potarite (PdHg) by PBEsol -> density of states within about 0.4 eV of the Fermi level 0.292 states/eV per atom, shear modulus (Hill average) 39.11 GPa, Young's modulus (Hill average) 107.7 GPa, elastic constant C11 200.4 GPa, elastic constant C12 103.1 GPa, elastic constant C13 131.1 GPa
orthorhombic As2 Co1 Cr1(100) slab in Pmn21, t_film = 6.9 Å by HSE06 -> net magnetic moment 1.01 μB/atom
tetragonal Cr1 Cu2 S4 in P-42m by r2SCAN+rVV10 -> bulk modulus 33 GPa
tetragonal Cr4 Ru1 in I4/m by MACE-MPA-0 (machine-learned potential) -> lowest optical phonon at the zone centre (negative if imaginary) 130.4 cm⁻¹
cubic Ni1 Pd1 Sn1 Zr1 in F-43m by PBEsol -> density of states within about 0.2 eV of the Fermi level 0.518 states/eV per atom, mean Fermi velocity 4.089 10⁵ m/s, shear modulus (Hill average) 30.59 GPa, Young's modulus (Hill average) 86.34 GPa, elastic constant C11 174.5 GPa, elastic constant C12 156.0 GPa
triclinic Ga2 Hg1 S2 Se2 in P1, neutral S vacancy (site 2 of 2), 35-atom supercell, elemental reference states by r2SCAN+D4 (remark: doubtful: it includes the strain energy of another functional's geometry) -> formation energy 2.40 eV
monoclinic Ge2 La1 Pt1 in P21/m by vdW-DF3-opt2 -> density of states within about 0.4 eV of the Fermi level 0.391 states/eV per atom
NaBH4 in P42/nmc, Zn substituting for B, 1 in 8 by HLE16 -> net spin moment of the cell 0.999 μB, largest spin moment on one atom 0.135 μB
orthorhombic Au3 K1 Sn3(010) slab in Pmmn, t_film = 11.5 Å by LDA -> work function 4.19 eV
Cd2Au2InSn in P-4m2 by r2SCAN -> density 10.11 g/cm³, mean distance to the nearest neighbour 2.831 Å, mean distance from Sn to its 4 nearest neighbours 2.829 Å, mean distance from In to its 4 nearest neighbours 2.836 Å
rhombohedral Ca2 H1 N1 in R-3m by HSE06 -> theoretical widest gap near the Fermi level 2.987 eV, theoretical gap between filled and empty levels 2.987 eV
RuB2 in Pmmn, P substituting for B, 1 in 16 by rev-vdW-DF2 -> density of states within about 0.4 eV of the Fermi level 0.285 states/eV per atom
monoclinic Al6 Nb1 Ni3 Ta2 in Cm, neutral Al vacancy (site 1 of 6), 36-atom supercell, elemental reference states by HSE06 (remark: doubtful: it includes the strain energy of another functional's geometry) -> formation energy 2.16 eV
cubic ordered TaW0.5Mo0.5 in F-43m, neutral Mo vacancy, 32 atoms per supercell by PBEsol -> density of states within about 0.4 eV of the Fermi level 0.793 states/eV per atom
orthorhombic Ni1 Pt2 Ta1(100) slab in Pmmn, t_film = 11.0 Å by PBEsol -> surface energy 2.32 J/m2
ScHf3Te8 in C2/m by rVV10 -> mean spacing of the layers 6.891 Å